First-principles data

At the DFT-PBEsol level, BiIn2S6Sb [Pmn21] (+1.5% biaxial strain parallel to (100)) (remark: without LO-TO splitting) shows a highest phonon wavenumber at q = 0 (without LO–TO splitting) of 305 cm⁻¹.